DFT results

compound	case	functional	remark	result
hydroxylated m-HfO₂(-111) (2.3 terminal OH/nm², 2.3 bridging OH/nm²)	reaction O-H* + MoCl5 → O-MoCl4* + HCl (with that O pulled off the surface), 1.31 nm² supercell	rev-vdW-DF2//r²SCAN+rVV10	r2SCAN+rVV10 missed its lab check on barriers; a lower path may exist; includes a rearrangement of the surface; other bonds change too	activation barrier from the adsorbed state 1.29 eV
bare Ru(10-10)	reaction Hf(NMe2)4 → C8H23HfN4* + H* (by C-H scission; Hf(NMe2)4 = tetrakis(dimethylamido)hafnium), 0.92 nm² cell	r²SCAN+rVV10	this method missed its lab check on barriers; crowded by its periodic images; its electronic state is in doubt; r2SCAN+rVV10's magnetism here may be an artefact	activation barrier from the adsorbed state 0.29 eV; apparent barrier (transition state vs. separated reactants) -4.35 eV
hydroxylated m-ZrO₂(-111) slab carrying 4.5 bridging OH per nm²	reaction Ru(C6H6)(chd) → Ru(C6H6)* + chd (Ru(C6H6)(chd) = (benzene)(1,3-cyclohexadiene)ruthenium), 1.33 nm² supercell	rev-vdW-DF2//r²SCAN+rVV10	r2SCAN+rVV10 missed its lab check on barriers; a lower path may exist	activation barrier from the adsorbed state 2.18 eV; apparent barrier (transition state vs. separated reactants) 1.40 eV
amorphous Al2O3 with 7.2 F per nm²	reaction F* + Hf(NEtMe)4 → NEtMe* + HfF(NEtMe)3 (Hf(NEtMe)4 = tetrakis(ethylmethylamido)hafnium), 2.22 nm² cell	r²SCAN+rVV10	this method missed its lab check on barriers; a lower path may exist; includes a rearrangement of the surface; one patch of a glass that a learned potential made; the saddle may be that of another motion; the slab has a lower form	activation barrier from the adsorbed state 2.74 eV
bare cubic TaN(100), distorted	reaction RuCpEt(CO)2 → C9H9O2Ru* + H* (by C-H scission, on the surface's metal atoms; RuCpEt(CO)2 = dicarbonyl(cyclopentadienyl)(ethyl)ruthenium), 1.54 nm² supercell	r²SCAN+rVV10	this method missed its lab check on barriers; a structure isn't fully relaxed; the ideal slab's distortion is peculiar to this cell	activation barrier from the adsorbed state 1.42 eV; apparent barrier (transition state vs. separated reactants) -1.56 eV
disordered RuO₂ layer on Ru(0001), with 3.8 OH per nm² (a model of ruthenium's native oxide)	reaction Ru(EtCp)2 → C14H17Ru* + H* (by C-H scission; Ru(EtCp)2 = bis(ethylcyclopentadienyl)ruthenium), 1.57 nm² supercell	RPBE//r²SCAN+rVV10	r2SCAN+rVV10 missed its lab check on barriers; an approximate top, which may be no true saddle; its electronic state is in doubt; one patch of a glass that a learned potential made	activation barrier from the adsorbed state 0.85 eV; apparent barrier (transition state vs. separated reactants) 1.37 eV
amorphous SiO₂ with Si-bound CH₃ groups at an areal density of 4.1 nm⁻²	reaction Ru(PhEt)(Et-chd) → Ru(PhEt)* + Et-chd (Ru(PhEt)(Et-chd) = (1-ethyl-1,4-cyclohexadiene)(ethylbenzene)ruthenium), 1.45 nm² supercell	r²SCAN+rVV10	this method missed its lab check on barriers; a lower path may exist; from a constrained structure, not a true saddle; may include the release of crowding strain; one patch of a glass that a learned potential made; the slab may have a lower form	activation barrier from the adsorbed state 2.97 eV; apparent barrier (transition state vs. separated reactants) 2.24 eV
bare TiN(100)	reaction MoO2Cl2 → MoO2Cl* + Cl* at a full inhibitor layer of butanoic acid (bound by nPrCOOH → C4H7O2* + ½ H2; 5.6 per nm²), 1.78 nm² cell	optB88-vdW//r²SCAN+rVV10	not checked against measurements; from a constrained structure, not a true saddle; its electronic state is in doubt; the adsorbed precursor is ionized, so this holds only at about one per cell	activation barrier from the adsorbed state 3.21 eV